- TiRuNiZn in Pmmm, orthorhombic, lattice fixed to that of ScRuNiZn: GGA-PBEsol (remark: doubtful) density of states within about 0.2 eV of the Fermi level 0.279 states/eV per atom
- TaNiSi in F-43m, at 15 GPa: GGA-PBEsol density of states within about 0.2 eV of the Fermi level 0.694 states/eV per atom, mean Fermi velocity 4.014 10⁵ m/s, Drude plasma energy (mean over directions) 4.989 eV, resistivity times mean free path, ρλ (mean over directions) 8.741 10⁻¹⁶ Ω m²
- BaYPt2 in P4/mmm, tetragonal: GGA-PBEsol density of states within about 0.2 eV of the Fermi level 0.456 states/eV per atom, mean Fermi velocity 5.851 10⁵ m/s, shear modulus (Hill average) 28.15 GPa, Young's modulus (Hill average) 75.23 GPa, elastic constant C11 116.2 GPa, elastic constant C12 56.94 GPa
- Mo3TiC4 in Cmmm, orthorhombic, lattice fixed to that of Nb3TiC4: LDA (VWN) density of states within about 0.2 eV of the Fermi level 0.551 states/eV per atom
- ReFeB2 in Amm2: HSEsol density of states within about 0.2 eV of the Fermi level 0.328 states/eV per atom, spin polarisation near the Fermi level -10.21 %, largest spin moment on one atom 2.819 μB
- Li2RhSb in F-43m, cubic: SCAN density of states within about 0.2 eV of the Fermi level 0.433 states/eV per atom, mean Fermi velocity 7.245 10⁵ m/s
- LaIrP in I41md: r²SCAN density of states within about 0.2 eV of the Fermi level 0.572 states/eV per atom
- B2 CoGa, pressure: 9 GPa: SCAN density of states within about 0.2 eV of the Fermi level 0.550 states/eV per atom, mean Fermi velocity 2.694 10⁵ m/s
- lithium zinc nitride in R3m, rhombohedral: GGA-PBEsol density of states within about 0.2 eV of the Fermi level 0.163 states/eV per atom
- ZnZr3 in P63/mmc, on the lattice of MgZr3: HSE (remark: doubtful: the average over energy may be far from the value at the Fermi level itself, and can even change the other way) density of states within about 0.2 eV of the Fermi level 1.209 states/eV per atom
- ScZrCdZn in P4mm, tetragonal: optB86b-vdW density of states within about 0.2 eV of the Fermi level 0.895 states/eV per atom, mean Fermi velocity 2.065 10⁵ m/s
- Li3Tl in Fm-3m, cubic, (111) biaxial strain, ε = -0.5%: r²SCAN density of states within about 0.2 eV of the Fermi level 0.362 states/eV per atom, mean Fermi velocity 9.132 10⁵ m/s, energy relative to the unstrained cell 0.158 meV/atom, mean in-plane stress, positive in tension -0.316 GPa
- WTiSiGe3 in Cm, monoclinic: HISS+SOC density of states within about 0.2 eV of the Fermi level 0.244 states/eV per atom
- SnGe in R-3m, rhombohedral: r²SCAN density of states within about 0.2 eV of the Fermi level 0.142 states/eV per atom
- AgInSb2 in Pmm2, orthorhombic: HSE (remark: doubtful: it relaxed to a cell whose proportions differ from the given one's by over 8%) density of states within about 0.2 eV of the Fermi level 0.399 states/eV per atom, mean Fermi velocity 8.990 10⁵ m/s
- PbSnZn2Te4 in C2/m, monoclinic: HSE (remark: doubtful: the k-mesh, or the interpolation on it, may be too coarse) density of states within about 0.2 eV of the Fermi level 0.117 states/eV per atom
- ZrWIr6 in P4/mmm, tetragonal: r²SCAN+rVV10 density of states within about 0.2 eV of the Fermi level 0.344 states/eV per atom
- ZrTiPd in P4/nmm, tetragonal, (001) biaxial strain, ε = +0.8%: HSE density of states within about 0.2 eV of the Fermi level 0.549 states/eV per atom, energy relative to the unstrained cell 0.942 meV/atom, mean in-plane stress, positive in tension 1.115 GPa
- VNb2 in P-3m1, trigonal: AM05 density of states within about 0.2 eV of the Fermi level 1.631 states/eV per atom
- NbBrCl in P3m1, trigonal: HSE06+D3(BJ) density of states within about 0.2 eV of the Fermi level 0.344 states/eV per atom, mean Fermi velocity 6.459 10⁵ m/s
- Ti3Ni3GeSi2 in P-62m, hexagonal, lattice fixed to that of Ti3Pd3GeSi2: OFR2 density of states within about 0.2 eV of the Fermi level 0.606 states/eV per atom
- NaAu3SnTe4 in P-43m: HSE (remark: doubtful) density of states within about 0.2 eV of the Fermi level 0.245 states/eV per atom
- RbNaHgF6 in P312, trigonal: r²SCAN density of states within about 0.2 eV of the Fermi level 1.223 states/eV per atom
- hexagonal Mn3Ge in P63/mmc, -1.5% uniaxial strain along [0001]: BLYP density of states within about 0.2 eV of the Fermi level 1.427 states/eV per atom, spin polarisation near the Fermi level -20.79 %, largest spin moment on one atom 2.073 μB; vs experiment: unstrained Mn3Ge (hexagonal, P63/mmc): ordered moment 2 μB (for Mn, neutron diffraction)